{"compound": "Ba1 C4 Sr1", "space_group": "Cm", "system": "superlattice with a 1 + 1 repeat", "method": "HSE06", "average bond length from Sr to its 9 closest atoms [Å]": 2.950, "average bond length from Ba to its 9 closest atoms [Å]": 3.058}